According to DFT-r2SCAN, ordered W0.4Mo0.6 in C2/m (+0.75% uniaxial strain along [100]) has a first-shell W bond distance (max.) of 2.750 Å and an avg. transverse strain ε_T of -0.206 %.
According to DFT-PBE, a two-dimensional structure of titanium(III) oxychloride (TiOCl) (-2.4% biaxial strain in its plane) has a DOS within ~0.2 eV of E_F of 0.474 states/eV per atom.
According to DFT-PBE, Ba2TiVS6 in P-3m1 (+2% biaxial strain in the (0001) plane) has a largest local spin magnetic moment μ_spin of 0.097 μ_B, a strain energy per atom of 5.205 meV per atom and an average of the two in-plane principal stresses (tension taken as positive) of 1.857 GPa.
At the DFT-PBE level, CdHgS2 in P3m1 (-1% uniaxial strain along [0001]) shows a calculated minimum direct band gap of 0.400 eV.
At the DFT-PBE level, ordered RbCl0.8I0.2 in P4/mmm shows a crystal density of 2.905 g/cm^3, an average nearest-neighbor distance of 3.398 Å, a lattice parameter a of 9.713 Å, a lattice parameter c of 4.218 Å and a mean first-shell distance at the Rb site of 3.507 Å.
At the rVV10 level, Ge2As2Te5 in P-3m1 (+1.2% biaxial strain in the (0001) plane) (remark: without LO-TO splitting) shows a highest-frequency Γ mode without LO–TO splitting of 171 1/cm.
According to PET-MAD-S 1.6 (machine-learned potential), ordered Si0.5Ge0.25Sn0.25 in Pmm2 has a wavenumber of the lowest-lying optical phonon at the Brillouin zone centre (negative if imaginary) of 89.30 1/cm.
At the DFT-r2SCAN level, ordered NiSi0.25Ge0.75 in Pm (+2.4% shear strain between [001] and [100]) shows a DOS within ~0.2 eV of E_F of 0.267 states/eV per atom.
At the DFT-PBEsol level, CSi7 in Cm (-0.75% biaxial strain in the (001) plane) shows an average volume per atom of 17 A^3/atom.
According to DFT-PBEsol, Pd6Ge2Si in P-6 (-3.6% biaxial strain in the (0001) plane) has a DOS within ~0.2 eV of E_F of 0.223 states/eV per atom, a strain energy per atom of 15.41 meV per atom and an average of the two in-plane principal stresses (tension taken as positive) of -4.911 GPa.
At the DFT (LDA) level, Pb2Si4C3Ge3 in P3m1 shows a DOS within ~0.4 eV of E_F of 0.216 states/eV per atom.
At the DFT-PBEsol level, δ-ZrH2 in Fm-3m shows a lattice parameter a of 4.763 Å, a crystal density of 5.731 g/cm^3 and an average nearest-neighbor distance of 2.063 Å. In experiments on ZrH2 (I4/mmm), the density is 5.61 g/cm³ (298 K).